Simulation summary

Within DFT (PBEsol), Al2PAs (space group R3m) (+3% biaxial strain in the (0001) plane) is found to have a strain normal to the (0001) plane of -1.559 %.
Within r2SCAN meta-GGA, Al6N5P (space group Cm) (remark: doubtful) is found to have a hole mass (harmonic mean over directions) of 0.414 m_e.
Within DFT-LDA, ZrMo2N3 (space group P6_322) (+2.4% equibiaxial strain in (11-20)) is found to have a density of states within about 0.4 eV of the Fermi level of 0.393 states/eV per atom and a mean in-plane stress, positive in tension of 13.28 GPa.
Within DFT (PBE), Mo2Sn2S7Se (space group P3m1) is found to have a density of states within about 0.4 eV of the Fermi level of 0.192 states/eV per atom.
AuAg5Cl6 (space group R3) was studied in GFN1-xTB (tight binding), where its lowest optical phonon at the zone centre (negative if imaginary) equals 27.21 cm⁻¹.
Within WC, La2MoN2O2 (space group P-6m2) (at p = 6 GPa) is found to have a density of states within about 0.2 eV of the Fermi level of 0.305 states/eV per atom and a largest spin moment on one atom of 0.723 μB.
alpha-GeTe (space group R3m) (-0.5% equibiaxial strain in (11-20)) was studied in DFT (PBE), where its lowest optical phonon at the zone centre (negative if imaginary) equals 92.92 cm⁻¹.
RbKBrI (space group P4/mmm) ((001) biaxial strain, ε∥ = +3.6%, ε⊥ = 0) was studied in PBE+D3, where its mean electron mass equals 0.38 m_e.
Within r2SCAN meta-GGA, LaLuAl2O6 (space group P-3m1) (at p = 3 GPa) is found to have a change in volume of -1.642 %.
TiYAl2O6 (space group I-42m) was studied in PBEsol+U, where its net moment equals 0.10 μB/atom.
Within DFT (PBE), TaTi3Si2Ge2 (space group Pmmm) ((100) biaxial strain, ε∥ = -4.5%, ε⊥ = 0) is found to have an energy relative to the unstrained cell of 67.69 meV/atom and a mean in-plane stress, positive in tension of -16.26 GPa.
Within MACE-MPA-0 (machine-learned potential), Ta4Ru2N3 (space group C2/m) ((001) biaxial strain, ε∥ = +1.5%, ε⊥ = 0) is found to have an energy relative to the unstrained cell of 8.889 meV/atom and a mean in-plane stress, positive in tension of 7.185 GPa.